Formula  Symmetry  Method  Remark  Highest-frequency Γ mode without LO–TO splitting [cm^-1]
Ru₃MoN₂  P3m1, trigonal  PET-MAD-S 1.6 (machine-learned potential)  without LO-TO splitting  582